First-principles data

With SevenNet-l3i5 (machine-learned potential), we obtain for Hf2Zr4Pt3AuNi2Al6 in Cm (remark: doubtful: the cell and its end members may not have kept one structure) a mixing enthalpy with respect to Amm2 HfZr2Pt2NiAl3 and Amm2 HfZr2Au2NiAl3 of 5.963 meV per atom.